DFT-HSE06 run on wurtzite gallium nitride in P6_3mc, #186, Cd–Sn complex (Cd_Ga–Sn_Ga), charge +1, spin 1/2, about Cs symmetry, nucleus: Cd with 4 N at 2.13 to 2.25 Å, part of the defect, 2.25 Å from the atom with the most spin finished: Voronoi atomic spin population ρ = 0.045 electrons, PAW-sphere s spin population of the atom = -0.016 electrons, atomic p spin population ρ_p (PAW sphere) = 0.029 electrons, d-orbital spin population in the atom's PAW sphere = 0.040 electrons, f-orbital spin population in the atom's PAW sphere = 0.003 electrons
DFT-r2SCAN run on gallium zinc oxide (amorphous, 2 Ga per 1 Zn), Ga atom (bonded to 4 O; 3.79 Å from the defect) at an O vacancy (charge +2; the missing O was bonded to 2 Ga and 1 Zn; nearest metals Ga at 2.0 Å, Ga at 2.4 Å, Zn at 2.9 Å, Ga at 3.0 Å and Zn at 3.7 Å) (remark: not checked against measurements; a learned potential made the glass; includes a lasting rearrangement of the glass; without the cell's charged background, about 0.2 eV higher per unit of positive charge; with the core hole its sign may differ) finished: Ga 1s binding energy shift in the initial-state approximation, relative to the Ga mean in the pristine film = 0.09 eV, initial-state contribution to the Ga 1s binding energy shift, referenced to the same atom with no defect present = -0.23 eV
RPBE run on platinum dialuminide (PtAl2) in Fm-3m, #225, C1 (fluorite) structure, pulled along [111] with a hydrostatic tensile preload held at 2 GPa, other stresses relaxed, stress and strain net of the preload (remark: not checked against measurements; in r2SCAN an instability sets in before the peak) finished: tensile σ_ideal (first true-stress peak) = 13.6 GPa, engineering strain corresponding to the ideal tensile strength = 27.5 %
DFT-HSE06 run on h-BN in P63/mmc, Mg on B's site next to interstitial H, at the measured lattice, charge -1, spin 1/2, about Cs symmetry, nucleus: N with 3 B at 1.44 to 1.49 Å, 4.17 Å from the atom with the most spin, mean of 2 alike (remark: this charge is never the stable one) finished: ¹⁴N principal hyperfine coupling constant (smallest in magnitude) = 0.61 MHz, nitrogen-14 hyperfine interaction tensor eigenvalue with the middle absolute value = 0.61 MHz, largest-magnitude principal value of the ¹⁴N hyperfine tensor = 1.03 MHz, core spin-polarisation contribution to the ¹⁴N Fermi contact term = -0.02 MHz
DFT-HSE06 run on ordered Hf0.5Zr0.5O2 in Pc, #7, La–Y complex (La_Hf–Y_Zr), polar orthorhombic phase, Hf and Zr in alternate (001) planes, charge -1, spin 1/2, about C1 symmetry, nucleus: O with 2 Hf at 2.13 to 2.20 Å, 1 Zr at 2.27 Å and 1 O at 2.28 Å, with the most spin (remark: this charge is never the stable one; the defect's images may have set the spin's place) finished: principal component of A(¹⁷O) with the smallest absolute value = 28.7 MHz, principal component of A(¹⁷O) with the second-largest magnitude = 30.2 MHz, ¹⁷O A-tensor eigenvalue of largest magnitude = -233 MHz, A_iso^core(¹⁷O) = 75.4 MHz
DFT-PBEsol run on Sn grain-boundary diffusion in the Σ = 11 (113)[1-10] symmetric tilt GB of FCC Rh (remark: the same calculation in r2SCAN missed its lab check) finished: activation energy for migration of the Sn–vacancy pair on Rh sites along [1-10] = 1.43 eV, activation energy for migration of the Sn–vacancy pair on Rh sites along [33-2] = 2.26 eV
r²SCAN+rVV10 run on (111) surface of germanium with every outermost atom terminated by a single hydrogen atom, etch step (*Ge)GeHF2 + HF(g) + H2O(g) → *GeH + GeHF3(g) + H2O(g) (HF breaking the last Ge-Ge back bond, with H2O as the proton's relay), periodic slab with a lateral area of 1.25 nm² (remark: this method missed its lab check on barriers; a lower path may exist) finished: activation energy from the adsorbed state = 1.66 eV, transition state energy E_TS referenced to the free reactants = 0.63 eV, E_a,rev (from adsorbed products) = 0.99 eV
r²SCAN+rVV10 run on Mn_6 supported on β-Si3N4 (10-10) with 4.5 NH2 per nm² and 4.5 NH per nm², lowest-energy flat-lying configuration (remark: the flat form isn't level) finished: shortest intracluster Mn–Mn distance = 2.54 Å, d_min to surface N = 2.15 Å, net atomic charge summed over the cluster, Bader method = 0.23 e, net spin magnetisation of the cluster by Hirshfeld partitioning = 0.2 Bohr magnetons, adhesion energy relative to the free cluster frozen in its supported geometry (positive = bound) = 2.72 eV
optB88-vdW//rev-vdW-DF2 run on the reaction Ni(CH3C(O)CHC(CH2)O)(acac)* → Ni(acac)* + CH3C(O)CHC(CH2)O* on Al-terminated NiAl(100), acac: acetylacetonate (remark: this method puts whole depositions too far uphill) finished: reaction energy for separately adsorbed reactants and products = -1.15 eV
DFT-PBEsol run on monoclinic (P21/c) ZrO2 with Se on 3.12% of the anion sites, Zr32O62Se2 supercell, cell shape and volume relaxed to zero stress (remark: not checked against measurements) finished: calculated band-gap energy (counting any defect levels) = 2.40 eV
DFT-HSE06 run on H-containing Si vacancy near the interface of HfO2 on (001) Si, 3.1 Å beneath the top (001) surface of Si in contact with HfO2, interface 1 (remark: one site in one model; not checked against measurements) finished: hydrogen binding energy relative to its interstitial position 7.9 Å into the silicon (Fermi energy at the conduction-band minimum of Si, positive if favourable) = 1.95 eV
r²SCAN with HSE06 band edges run on fluorite calcium fluoride, Bi atom occupying a Ca lattice site, growth conditions chosen to minimise the dopant's formation energy, chemical potentials of 0 eV (Bi) and -5.75 eV (Ca) referenced to the elements (remark: not checked against measurements) finished: E_f(q = +1, E_F = E_VBM) = -4.80 eV, E_f(q = 0, E_F = E_VBM) = 2.40 eV, E_f(q = -1, E_F = E_VBM) = 9.41 eV, E_f(q = -2, E_F = E_VBM) = 17.04 eV, energy of defect formation with the Fermi level at the gap centre = -0.08 eV
DFT (LDA) run on Hf0.5Zr0.5O2 in the tetragonal P42/nmc phase with Se at an anion-site fraction of 6.25%, 0 GPa, Hf16Zr16O60Se4 quasirandom supercell, single configuration (remark: the same calculation in r2SCAN+rVV10 missed its lab check; the tetragonal cell is distorted, and is tetragonal only on average) finished: energy relative to the polar o-phase (Pca2_1) = 41.0 meV per formula unit
DFT-HSE06 run on interstitial C near the a-Al2O3/a-InGaZn4O7 interface, 1.8 Å deep in a-InGaZn4O7 from interface 1, 3 O bonded in charge state +4, 1 O + 2 Zn bonded in charge state 0 (remark: one site in one model; the glass itself may hold the carrier; not converged with the cell's size; its depth differs with its charge; this method missed its lab check; includes rebonding) finished: total mass-weighted displacement, +4/+2 = 16.9 amu^½ Å
G0W0@ωB97X-D3(BJ)//ωB97X-D3(BJ) run on gaseous SH(NEt2), name: (diethylamido)hydridosulfur (remark: not checked against measurements) finished: E_B of occupied level 14 (numbered from the HOMO, degenerate levels grouped) = 20.4 eV, E_B of occupied level 15 (numbered from the HOMO, degenerate levels grouped) = 22.2 eV, E_B of occupied level 16 (numbered from the HOMO, degenerate levels grouped) = 23.6 eV, E_B of occupied level 17 (numbered from the HOMO, degenerate levels grouped) = 24.6 eV, E_B of occupied level 18 (numbered from the HOMO, degenerate levels grouped) = 28.7 eV
PBEsol ΔSCF on HSE06 geometries run on amorphous Al2O3 film on amorphous In3GaZn2O8, In atom (bonded to 4 O at 1.99 to 2.23 Å; 2.6 Å from the defect's centre; 7.2 Å into the amorphous In3GaZn2O8 from the other interface) at an O vacancy (charge +2; 5.2 Å into the amorphous In3GaZn2O8 from the interface) in a stack (remark: atoms' shifts narrowly missed their lab check; one small model of the interface; includes a wider rearrangement of the stack) finished: In 3d CLS vs. the same atom with the defect absent = 0.68 eV, In 3d chemical shift due to initial-state effects, relative to the same atom in the defect-free system = 0.75 eV, In 3d ΔBE, final-state part (with defect minus without, same atom) = -0.07 eV
DFT-PBEsol run on α-cristobalite SiO2(101) surface with 4.9 single silanol groups per nm², band of the antisymmetric C-H stretch of CH3 bonded to O (2 modes per cell) at the reacting site after the step O-HfCl3* + MeOH → O-HfCl2(OMe)* + HCl (earlier: HfCl4 binds at O-H and loses Cl as HCl), lateral cell size 1.6 nm² (remark: the product may have lower forms) finished: average interatomic distance in the bonds that stretch = 1.105 Å
DFT-r2SCAN run on indium gallium zinc oxide (ZnInGaO4) in R3m, #160, Mn atom occupying a Zn lattice site, modeled as ordered, net defect charge +1 e, N↑ − N↓ = 4 finished: shortest Mn–O interatomic distance = 1.89 Å, bond-stretching force constant k between Mn and its nearest O neighbor = 8.6 eV/Å², d(Mn–O) for the 2nd–4th nearest O atoms = 1.98 Å, Mn–O stretching force constant for the 2nd to 4th nearest O atoms = 4.5 eV/Å², separation between manganese and its 5th closest neighboring oxygen atom = 2.05 Å, spring constant along the line from manganese to the 5th closest oxygen atom = 2.5 eV/Å²
DFT (LDA) run on Al-doped tetragonal (P42/nmc) Hf0.25Zr0.75O2 with Al on 12.5% of cation sites and compensating vacancies on 3.12% of O sites, 0 GPa, Zr21Hf7Al4O62 quasirandom supercell, single configuration (remark: not checked against measurements; the tetragonal cell is distorted, and is tetragonal only on average) finished: average high-frequency dielectric constant ε_∞ = 5.17
DFT-r2SCAN run on zinc-blende InP in F-43m, Be on In's site next to S on P's site, charge 0, C3v symmetry, local vibrational mode: the highest of 6, 2-fold degenerate finished: kinetic energy distribution (KED) fraction for the Be atom in the defect = 0.83, kinetic energy fraction of the mode localised on the largest contributor of the 3 P neighbours at 2.25 Å from the defect Be = 0.05, 2nd highest kinetic energy distribution (KED) fraction among the 3 phosphorus atoms 2.25 Å from the defect's beryllium = 0.05, kinetic energy fraction of the mode localised on the 3rd largest contributor of the 3 P neighbours at 2.25 Å from the defect Be = 0.05
DD-r²SCAN run on 4H-silicon carbide, pair made of a Sc atom occupying a Si lattice site and a vanadium atom occupying a Si lattice site, both on k sites of Si, spin moment 1 μB in charge state +1 and 0 μB in charge state 0, metastable in charge state 0 (remark: the carrier changes its orbital on the way; such barriers missed their lab check, and real ones can be far lower) finished: hole capture barrier from Marcus theory (initial charge state 0) = 0.02 eV
DFT-HSE06 run on an O vacancy with added H near the interface of monoclinic HfO2(001) on amorphous SiO2, 2.5 Å into the monoclinic HfO2 from interface 1 (remark: one site in one model; a nearby site is lower; a lower state of another sort isn't counted; not checked against measurements) finished: binding energy (positive if bound) relative to interstitial H 4.7 Å into the monoclinic HfO2 (Fermi level at mid-gap of monoclinic HfO2) = 0.78 eV
RPBE on r²SCAN geometries run on OsAl in Pm-3m, #221, vacancy-mediated Ca diffusion, substitutional on the Os site, paired with V_Os (remark: the same calculation in r2SCAN missed its lab check; an upper bound) finished: activation energy of diffusion at a fixed vacancy concentration = 2.33 eV
BEEF-vdW on rev-vdW-DF2 geometries run on clean Ru(10-10), ordered monolayer of the amine C12H27N (R-NH2 → RNH2*, R = dodecyl) (remark: not checked against measurements; a small difference, which magnifies errors) finished: incremental reaction energy per added molecule (3.49 → 4.36 nm⁻², negative if exothermic) = -1.8 eV
PBE0-D3(BJ)/SMD//B3LYP-D4 run on hydrolysis of the In–P bond in the InP cluster model In(OH)2(H2O)-PH2 by H2O in aqueous solution, +3 explicit H2O, pure H2O, hydrolysis (remark: this method missed its lab check; the change with temperature is unreliable; the metal has fewer neighbors than in many solids, so may react far more easily than its film; the metal may hold too few waters; ωB97M-V's barriers on metals are below measured ones) finished: per-bond log10 TST rate (rate in s⁻¹) in water alone at T = 80 °C = 1.2, per-bond log10 TST rate (rate in s⁻¹) in water alone at T = 160 °C = 1.8
HSE06 on r²SCAN geometries run on amorphous oxide with a metal composition of In:Ga:Zn = 1:1:2, Zn atom (bonded to 4 O at 1.90 to 2.05 Å) (the lower in coupling of 2 such), defect-free quenched configuration #7 (remark: such values missed their lab check; a learned potential made the glass) finished: ⁶⁷Zn quadrupolar coupling constant C_Q = -22.6 MHz
r²SCAN+rVV10 run on clean (0001) face of α-phase Al2O3, etch step Br2(g) → Br (on 1 Al) + Br (on 1 O), with the surface's O-Al formed (Br2 breaking its Br-Br bond), periodic slab with a lateral area of 1.37 nm² finished: ΔZPE‡ (relative to the adsorbed state) = 0.00 eV, transition-state ZPVE relative to that of the separated reactants = 0.01 eV, zero-point energy correction to the adsorption energy prior to reaction = 0.01 eV, ZPE correction to the reaction energy (separated reactants → product) = 0.02 eV
DFT-HSE06 run on N-on-O substitution near the SiO2/polar Al0.25Ga0.75N interfaces, depth 5.5 Å in a-SiO2 from interface 2 with the N face (000-1) of Al0.25Ga0.75N, site with 2 Si neighbours (remark: one site in one model; not converged with the cell's size; this method missed its lab check) finished: effective correlation energy U (negative for negative-U behavior), charge state +1 = 1.16 eV
ωB97M-V/SMD//B3LYP-D4 run on the aqueous cleavage of the Ge-Si bond of GeH3-SiH3 (a cluster model of SiGe) by HF2⁻ with NH4⁺, 3 further explicit waters, etchant at 1 mol/L, its parts already together, direct path with no adduct (remark: this method missed its lab check) finished: G_rel of the reactant complex (RC) at 25 °C, with the infinitely separated reactants set to zero = 32.0 kJ/mol, ΔG_TS vs. isolated reactants (Ge–F formation + Ge–Si scission + H transfer, T = 25 °C) = 161.5 kJ/mol, G(product complex) − G(separated reactants) at 25 °C = 12.5 kJ/mol
optB86b-vdW on r²SCAN geometries run on tantalum disilicide (TaSi2) in P6_222, #180, Ir atom occupying a Si lattice site, element-rich limits at μ_i = μ_i(pure element) or where a vacancy formation energy reaches zero, other compounds neglected (remark: not checked against measurements) finished: Ir impurity formation energy in the Ta-rich limit, referenced to bulk Ir = 0.20 eV, Ir impurity formation energy in the Si-rich limit, referenced to bulk Ir = 0.88 eV
r²SCAN+rVV10 run on fluorinated Ia-3 Y2O3(111) carrying 9.3 F per square nanometre, etch step *YF2 + HCl(g) → *YF2-Cl + H (on 1 O) (HCl splitting its H-Cl bond), site Y initially bonded to O at 2.20, 2.22, 2.28, 2.33 Å and F at 2.29, 2.38 Å, 1.94 nm² cell (remark: the surface has many forms, and lower ones may exist) finished: change in outward dipole moment per cell from the initial surface to the adsorbed products = -0.60 e Å
r²SCAN+rVV10 run on a 3-atom Fe cluster on hydroxylated monoclinic HfO2(-111), with 2.3 terminal OH and 2.3 bridging OH per nm² (remark: this method missed its lab check; reactions weren't searched for, so a lower one may exist) finished: energy difference E(surface bonds broken) − E(lowest intact form) = -1.07 eV